Calculated properties

According to r²SCAN+rVV10, Cs₄HfSe₄ (space group I4̄2m, #121) has a splitting of the top two valence bands of 0.00 eV. According to r²SCAN+rVV10, Cs₂AgP (space group Cmcm, #63) has a splitting of the top two valence bands of 0.51 eV. According to r²SCAN+rVV10, Cs₂HfI₂Br₄ (space group I4/mmm, #139) has a splitting of the top two valence bands of 0.00 eV. According to r2SCAN, TbPS4 (space group I41/acd) has a splitting of the top two valence bands of 0.00 eV. At the r²SCAN+rVV10 level, LaYGeCl2 (space group P3m1) shows a splitting of the top two valence bands of 0.00 eV. According to r2SCAN, Pa₂H₄Te₃ (space group C2/m, #12) has a splitting of the top two valence bands of 0.00 eV. According to r²SCAN+rVV10, C₈H₁₅Cl₃N₂O₄ (space group P2₁, #4) has a splitting of the top two valence bands of 0.00 eV. According to r²SCAN+rVV10, TlYIn2Br6 (space group R3) has a splitting of the top two valence bands of 0.11 eV. According to r2SCAN, strontium zinc oxide (space group I4̄2d, #122) has a splitting of the top two valence bands of 0.73 eV. At the r²SCAN+rVV10 level, K₃Pm₂DySe₆ (space group C2/m, #12) shows a splitting of the top two valence bands of 0.00 eV. According to r²SCAN+rVV10, CsRb₂ZnCl₅ (space group I4/mcm, #140) has a splitting of the top two valence bands of 0.02 eV. At the r²SCAN+rVV10 level, C₂₀H₂₈N₆O₆S₂ (space group P1̄, #2) shows a splitting of the top two valence bands of 0.29 eV. At the r²SCAN+rVV10 level, DyTmAg2Te4 (space group Cmm2) shows a splitting of the top two valence bands of 0.16 eV. At the r²SCAN+rVV10 level, CsCuBr₂Cl (space group I4/mmm, #139) shows a splitting of the top two valence bands of 0.44 eV. According to r2SCAN, Cu₂MgO₄ (space group Pbcm, #57) has a splitting of the top two valence bands of 0.00 eV. According to r2SCAN, CaGaSiH (space group P3m1) has a splitting of the top two valence bands of 0.19 eV. According to r2SCAN, Sr2AlSbO6 (space group Fm-3m) has a splitting of the top two valence bands of 0.00 eV. According to r2SCAN, Ba₃Pb₂ThO₉ (space group P3̄m1, #164) has a splitting of the top two valence bands of 0.57 eV. According to r2SCAN, Hf2Pd2GaSb (space group I-42d) has a splitting of the top two valence bands of 0.00 eV. According to r2SCAN, AgPdGaO4 (space group Imma) has a splitting of the top two valence bands of 0.06 eV. At the r2SCAN level, Sr₂(OH)₂BrCl (space group P3m1, #156) shows a splitting of the top two valence bands of 0.00 eV. According to r²SCAN+rVV10, KHo₂CuSe₄ (space group Cmcm, #63) has a splitting of the top two valence bands of 0.07 eV. According to r2SCAN, Cu₃ScS₃ (space group R3̄, #148) has a splitting of the top two valence bands of 0.00 eV. According to r²SCAN+rVV10, Sr₄BiNTe (space group I4mm, #107) has a splitting of the top two valence bands of 0.00 eV. At the r2SCAN level, K₅AuF₈ (space group I4̄, #82) shows a splitting of the top two valence bands of 0.00 eV. At the r²SCAN+rVV10 level, Na₃TbBi₂Se₆ (space group C2/m, #12) shows a splitting of the top two valence bands of 0.38 eV. At the r²SCAN+rVV10 level, HgHfSe₂ (space group R3̄m, #166) shows a splitting of the top two valence bands of 0.12 eV. At the r²SCAN+rVV10 level, C2H9B3Cl2N4 (space group P-1) shows a splitting of the top two valence bands of 0.01 eV. According to r2SCAN, FrSbBrF₃ (space group P1̄, #2) has a splitting of the top two valence bands of 0.05 eV. At the r²SCAN+rVV10 level, C₁₁H₁₀CrO₃ (space group P2₁/m, #11) shows a splitting of the top two valence bands of 0.00 eV. According to r2SCAN, Ce(AsO₄)Cl (space group C2/m, #12) has a splitting of the top two valence bands of 0.12 eV. According to r²SCAN+rVV10, Ga4GeSb2Te (space group I-42m) has a splitting of the top two valence bands of 0.00 eV.